Calculated properties

| Formula | Space group | Method | Result |
|---|---|---|---|
| MgHf3S6 | C2/m | r2SCAN+rVV10 | reflectance contrast between polarisations at 633 nm 14 points; avg. imaginary dielectric constant from band-to-band transitions (800–2500 nm) 0.3; average 700–1350 nm optical absorption per particle volume for a small spherical nanoparticle in water 20.3 μm² per μm³; average 400–700 nm optical absorption per particle volume for a small spherical nanoparticle in water 3.5 μm² per μm³ |
| MgTi4N5 | I4/m | DFT-r2SCAN | reflectance contrast between polarisations at 633 nm 16 points; a* − b* 7.0 |
| Ba₇Bi₈O₂₄ | R32, #155 | DFT-r2SCAN | reflectance contrast between polarisations at 633 nm 0 points; avg. imaginary dielectric constant from band-to-band transitions (800–2500 nm) 10.7; average 700–1350 nm optical absorption per particle volume for a small spherical nanoparticle in water 28.4 μm² per μm³; average 400–700 nm optical absorption per particle volume for a small spherical nanoparticle in water 10.3 μm² per μm³ |
| Sc₃As₂S | Immm, #71 | r2SCAN+rVV10 | reflectance contrast between polarisations at 633 nm 1 points |